formula & system & functional & remark & ¹¹⁵In Fermi contact hyperfine coupling [MHz] & smallest-magnitude principal value of the ¹¹⁵In hyperfine tensor [MHz] & middle eigenvalue of the In-115 hyperfine matrix (ordered by magnitude) [MHz] & principal hyperfine parameter A$_{ii}$ of ¹¹⁵In (largest in magnitude) [MHz] \\
\hline
am-InGaZnO$_{4}$ & In atom (neighbours O at 2.09, 2.12, 2.13 and 2.24 Å; H at 2.12 Å; nearest metal Ga at 3.27 Å; 2.12 Å from the defect) at an O vacancy holding one H (charge 0; as H on metal; the missing O was bonded to 3 In and 1 Zn; nearest metals Zn at 1.8 Å, In at 1.9 Å, In at 2.3 Å, In at 2.3 Å and Ga at 3.5 Å) & r2SCAN meta-GGA & not checked against measurements; a learned potential made the glass; it may ionize in a larger cell; this method's Ga and In couplings were 30 to 70% too small in two measured radicals; the isotropic part lacks core polarization; this form is never the stable one in HSE06 & 330 & 312 & 313 & 364 \\